O on Se's site in free-standing monolayer 2H-WSe2 was studied in r2SCAN+rVV10 (remark: a lower bound, as the guest's own compounds aren't counted; not checked against measurements), where its formation energy in charge state 0, W-rich conditions, with O in equilibrium with O2 gas equals -2.57 eV and its formation energy in charge state 0, Se-rich conditions, with O in equilibrium with O2 gas equals -1.76 eV.
Within r2SCAN+rVV10, P on Te's site in free-standing monolayer 2H-MoTe2 (remark: a lower bound, as the guest's own compounds aren't counted; not checked against measurements) is found to have an E_f (q = 0), Mo-rich, μ_P from black P of 0.28 eV and an E_f (q = 0), Te-rich, μ_P from black P of 0.61 eV.
Within r2SCAN+rVV10, substitutional chlorine on the sulfur sublattice of an unsupported 2H-MoS2 monolayer at 4% tensile biaxial strain (remark: depends on the cell's size; a carrier spreads over the cell; not checked against measurements) is found to have a ΔHf of the neutral defect from Cl2 gas and α-S of 0.63 eV.
Within rev-vdW-DF2, I_Se in free-standing monolayer 2H-MoSe2 (remark: not checked against measurements) is found to have an E_form of the neutral defect relative to elemental solid I and solid Se of 1.98 eV.
Au_W in free-standing monolayer 2H-WS2 was studied in rev-vdW-DF2 (remark: not checked against measurements), where its formation energy in the neutral charge state with chemical potentials from fcc Au and bcc W equals 6.68 eV.
substitutional C on the N site (C_N) in freestanding monolayer h-BN was studied in hybrid DFT (HSE06) (remark: a lower bound, as the guest's own compounds aren't counted; not checked against measurements), where its formation energy of the defect in its neutral state, B-rich, with C from graphite equals 1.74 eV and its formation energy of the defect in its neutral state, N-rich, with C from graphite equals 4.41 eV.
N_P substitutional impurity in free-standing 2D black phosphorus (phosphorene) was studied in rev-vdW-DF2 (remark: not checked against measurements), where its formation energy when neutral (from N2 gas and black P) equals 0.60 eV and its formation energy when neutral (with P from the monolayer itself and the rest from the elements) equals 0.70 eV.
Within hybrid DFT (HSE06), sodium ad-atom on a free-standing InSe sheet one layer thick (remark: depends on the cell's size; not checked against measurements) is found to have a formation energy of the neutral defect relative to bulk bcc Na of -0.27 eV.